Computed values

Within TASK on r²SCAN geometries, InAs (F-43m) with 6.25% of the As atoms replaced by C (1.1×10²¹ cm⁻³) (ordered doping with neutral centers, lattice parameters constrained to undoped r2SCAN+rVV10 values, excluding spin-orbit coupling) (remark: the same calculation in HSE06 missed its lab check) is found to have an upward shift of the absorption onset energy of 0.365 eV, a hole conductivity effective mass of 0.507 m_0 and an unscreened Drude plasma energy of 1.74 eV.
Within HSE06 on r²SCAN geometries, GaAs (F-43m) with Mg on 6.25% of the Ga sites (1.4×10²¹ cm⁻³) (periodic array of neutral dopants, at the undoped r2SCAN lattice, no spin-orbit coupling) (remark: this method missed its lab check) is found to have an upward shift of the absorption onset energy of 0.690 eV, a hole conductivity effective mass of 0.457 m_0 and an unscreened Drude plasma energy of 2.04 eV.
R3m-phase InGaZnO4 doped on the Zn site at Ta/(Ta + Zn) = 25 at.% (3.1×10²¹ Ta atoms/cm³) (non-SOC calculation, crystal with distinct Ga and Zn layers, ordered array of charge-neutral dopants, local symmetry C_s, undoped lattice constants from r2SCAN) was studied in TASK on r²SCAN geometries (remark: the same calculation in HSE06 missed its lab check; another form is close in energy, and other methods may prefer it; dopant states pin the Fermi level, so the carrier count is an estimate), where its Moss–Burstein shift from rigid-band filling of the pure host to the same electron concentration equals 2.366 eV, its m*_e,opt of the undoped host in the RBA at matched carrier density equals 0.721 m_0 and its bare plasma frequency ω_p of the pristine host under rigid-band n-type doping to the same carrier density equals 3.04 eV.
ZnO:In (P6₃mc) with [In] = 8.8×10²⁰ cm⁻³ (2.08% of Zn sites) (neutral dopants arranged periodically, fixed undoped r2SCAN cell, without spin-orbit interaction) was studied in HSE06 on r²SCAN geometries (remark: this method missed its lab check), where its Moss–Burstein shift from rigid-band filling of the pure host to the same electron concentration equals 1.134 eV, its m*_e,opt of the undoped host in the RBA at matched carrier density equals 0.419 m_0 and its bare plasma frequency ω_p of the pristine host under rigid-band n-type doping to the same carrier density equals 1.70 eV.
Within LAK on r²SCAN geometries, R3m-phase InGaZnO4 doped on the In site at Zr/(Zr + In) = 11.1 at.% (1.4×10²¹ Zr atoms/cm³) (Ga/Zn layer-ordered crystal, periodic neutral dopants, pristine r2SCAN cell, no SOC) (remark: the same calculation in HSE06 missed its lab check) is found to have a Moss–Burstein shift from rigid-band filling of the pure host to the same electron concentration of 1.323 eV, a m*_e,opt of the undoped host in the RBA at matched carrier density of 0.466 m_0 and a bare plasma frequency ω_p of the pristine host under rigid-band n-type doping to the same carrier density of 2.01 eV.
2H-phase MoTe2 (P63/mmc) with 2.08% As-for-Te substitution (dopant concentration 5.4×10²⁰ cm⁻³) (neutral dopants periodically arranged in the layered bulk, cell fixed to the undoped r2SCAN+rVV10 one, spin-orbit interaction omitted) was studied in TASK on r²SCAN+rVV10 geometries (remark: the same calculation in HSE06 missed its lab check; the sampled k-points may miss some valleys), where its optical bandgap increase of the undoped host with as many holes in a homogeneous neutralizing background equals 0.103 eV, its optical effective mass of the undoped host with the same number of holes in a jellium background equals 1.13 m_0 and its unscreened plasma energy of the undoped host at the same hole concentration with a jellium background equals 0.812 eV.
InAs (F-43m) with Ge on 3.12% of the In sites (5.6×10²⁰ cm⁻³) (periodic array of neutral dopants, at the undoped r2SCAN+rVV10 lattice, no spin-orbit coupling) was studied in r2SCAN meta-GGA (remark: the same calculation in HSE06 missed its lab check; the sampled k-points may miss some valleys), where its absorption-edge blueshift for the pristine host with as many added electrons and a uniform compensating background equals 1.417 eV, its optical effective mass of the undoped host with the same number of electrons added in a jellium background equals 0.237 m_0 and its unscreened Drude plasma energy with the dopants replaced by jellium at the same free-electron density equals 1.80 eV.
Ge (Fd-3m) with In on 1.56% of the Ge sites (6.8×10²⁰ cm⁻³) (periodic array of neutral dopants, at the undoped r2SCAN lattice, no spin-orbit coupling, conduction band edge taken at L) was studied in LAK on r²SCAN geometries (remark: the same calculation in HSE06 missed its lab check), where its upward shift of the absorption onset energy equals 0.486 eV, its hole conductivity effective mass equals 0.300 m_0 and its unscreened Drude plasma energy equals 1.77 eV.